Calculated properties

With ωB97M-V//ωB97X-D3(BJ), we obtain for gaseous Mo(MeCp)(CO)2(NO)⁺ (cation of: dicarbonyl(methylcyclopentadienyl)(nitrosyl)molybdenum) a multiplicity of the electronic ground state of 2. Calculations on the reaction Mg* + 2 Htfac(g) → Mg vacancy holding 2 H + Mg(tfac)2(g) (tfac = trifluoroacetylacetonate) at a top Mg atom (originally bonded to 5 O) on clean MgO(100) surface (A = 1.41 nm² per surface cell) with rev-vdW-DF2//r2SCAN+rVV10 (remark: r2SCAN+rVV10 missed its lab check on which materials etch) yield a total reaction energy per atom removed of -0.13 eV. With r2SCAN+rVV10, we obtain for a surface Hf atom (bonded to 6 O, and to Cl of the adsorbate; 1.4 Å below the adsorbate-free surface's top heavy atom; one of 4 alike) beside intact adsorbed HfCl4 on bare (-111) surface of monoclinic HfO2 (0.76 nm⁻² coverage) (remark: partly dissociated, with a bond stretched by over 18%) a minimum bond distance r_min(Hf–O) of 2.08 Å, a d_max(Hf–O) of 2.17 Å and a surface–adsorbate Hf–Cl bond length of 2.73 Å. With DFT (r2SCAN), we obtain for bulk InAs (F-43m) in which 3.7% of the indium sites are occupied by zinc (impurity density 6.6×10²⁰ cm⁻³) (ordered neutral dopants, r2SCAN+rVV10 lattice parameters of the pristine host, spin-orbit coupling neglected) (remark: the same calculation in HSE06 missed its lab check) an increase in the optical absorption threshold energy of 0.431 eV, a m*h,opt of 0.485 mₑ and a bare free-carrier plasmon energy of 1.37 eV. Calculations on the cobalt–tantalum neutral-atom pair in isolation (zero of energy at infinitely separated atoms, lowest electronic state obtained) with scalar-relativistic CCSD(T) (remark: not checked against measurements; lacks spin-orbit coupling, which matters here) yield an interatomic potential at 1 Å of 124.2 eV, an interatomic potential at 1.1 Å of 72.05 eV, an interatomic potential at 1.2 Å of 41.21 eV, an interatomic potential at 1.3 Å of 22.51 eV, an interatomic potential at 1.4 Å of 11.53 eV and an interatomic potential at 1.5 Å of 5.325 eV. Calculations on the reaction Hacac → acac* + H* (by O-H scission; Hacac = acetylacetone (enol)) on bare Ru(0001) (1.01 nm² cell) with r2SCAN+rVV10 (remark: this method missed its lab check on barriers) yield an ETS − EIS, with the adsorbed state as initial state (IS) of 1.02 eV and an ETS − E(separated reactants) of -1.14 eV. Calculations on the gas-phase dissociative ionization e⁻ + Ru(allyl)Br(CO) → Ru(allyl)(CO) + Br⁺ + 2 e⁻ with r2SCAN-D4//ωB97X-D3(BJ) (remark: not checked against measurements) yield a reaction threshold energy from thermochemistry at 0 K of 15.48 eV. Calculations on a Zn atom (bonded to 3 O; to 4 O without the defect; 1.68 Å from the defect) at an O vacancy (charge 0; the missing O was bonded to 1 In and 3 Zn; nearest metals Zn at 1.7 Å, In at 1.9 Å, Zn at 1.9 Å, Zn at 2.2 Å and Zn at 3.0 Å) in amorphous In-Zn-O with In:Zn = 1:3 with LAK on r2SCAN geometries (remark: such values missed their lab check; a learned potential made the glass; it may ionize in a larger cell) yield a nuclear quadrupole coupling constant C_Q of ⁶⁷Zn of 16.9 MHz.